Calculated properties

r²SCAN+rVV10 gives CmPS3 (Pnma) a density of 5.13 g/cm³ and a cohesive energy of 4.52 eV/atom.
r2SCAN gives Sm₄EuNi₃C (No. 11) a formation energy of -0.2 eV per atom.
r²SCAN+U gives Li₈Mn₃Si₄O₁₅ (No. 5) a shear modulus of 49 GPa and a Young's modulus of 126 GPa.
r2SCAN gives LuScCr₄Si₄ (No. 11) a shear modulus of 84 GPa and a Young's modulus of 197 GPa.
r2SCAN predicts that Sc₃AlCrN₅ (No. 8) has a largest atomic moment of 2.77 μB, a magnetisation of 0.00 T, a size of the spin polarisation at Fermi level of 12 % and a lead of parallel spins over the best other order of -55 meV per magnetic atom.
r2SCAN gives the (001) surface of Mg3Sb2 (P42/nmc) a surface energy of 0.6 J/m².
r²SCAN+U gives the (10-14) surface of Mn2FeRuO6 (R3) a surface energy of 1.2 J/m².
r2SCAN gives PaReN₃ (No. 62) a net magnetic moment of 0.0 μB per atom.